Simulation summary

1. α-cristobalite SiO$_{2}$(101) surface with 4.9 NH$_{2}$ groups per nm², etch step (*O)SiF3 + HF(g) → *OH + SiF4(g) (HF breaking the last Si-O back bond; once the site has reacted with 2 HF), computational cell spanning 1.63 nm² in the surface plane: rev-vdW-DF2//r²SCAN+rVV10 (remark: not checked against measurements; the surface is metastable, as it has a lower form) E$_{ads}$ = E(surface + reactant) − E(surface) − E(reactant) -0.76 eV, ΣE(isolated products) − ΣE(isolated reactants) 0.13 eV, reaction energy from separated reactants to separated products at the most favorable site found -0.08 eV, adsorbed product complex energy with respect to the isolated reactants -0.27 eV
2. clean Si(001)-2×1, reaction SiH2Cl2(g) → SiHCl2* + H* (dissociative adsorption) at neighbouring atoms of two dimers in one row (bare Si and bare Si), 2.36 nm² cell: HSE06-D3(BJ)//r²SCAN+rVV10 (remark: not checked against measurements) adsorption energy before reaction, E(adsorbed) − E(separated) -0.69 eV
3. slab of Ge(110) whose top-layer atoms are each capped with one H, etch step (*Ge)(*GeH)2Ge• + CCl4(g) → (*Ge)(*GeH)2GeCl + CCl3(g) (the dangling bond taking Cl from CCl4), computational cell spanning 1.36 nm² in the surface plane: HSE06-D3(BJ)//r²SCAN+rVV10 (remark: not checked against measurements) E$_{ads}$ = E(surface + reactant) − E(surface) − E(reactant) -0.40 eV, ΣE(isolated products) − ΣE(isolated reactants) -1.00 eV, adsorbed product complex energy with respect to the isolated reactants -1.30 eV, energy required to desorb the volatile reaction product 0.30 eV